Computed values

* bare Mo(110), surface Mo atom (bonded to H and 10 Mo; level with the adsorbate-free surface's top heavy atom) beside reacted Ta(NMe2)5 (split into C8H24N4Ta (on Mo) and C2H6N (on Mo)), coverage 0.89 per nm²: r2SCAN+rVV10 (remark: other products may be lower) Mo–H bond length 2.11 Å, minimum Mo–Mo bond length 2.63 Å, maximum bond distance r_max(Mo–Mo) 3.18 Å